Simulation summary

[HSE06] tetragonal CrCoPt2 (space group No. 123) (remark: doubtful): single-crystal elastic constant C44 = 110.2 GPa, ν (Hill average) = 0.302, polycrystalline P-wave velocity = 4.095 km/s, transverse wave speed c_T in a polycrystalline solid = 2.179 km/s, Debye temperature derived from elastic moduli = 297.7 K
[HSE06] trigonal NaAg2TlSe2(11-20) surface (space group No. 164), 4.5 Å film: calculated band gap E_g = 2.00 eV
[BEEF-vdW] La2YRhPd2Sn3 (space group Amm2) (remark: doubtful: it includes the strain energy of another functional's geometry): formation energy from the elements = -0.90 eV atom⁻¹
[HSEsol] triclinic Li2TlMnBr6(100) surface (space group No. 2), 5.2 Å film (remark: doubtful: the cells may differ in a second way, such as a distortion that only some of them made, so their differences needn't come from the stated change): electron affinity (EA) = 5.86 eV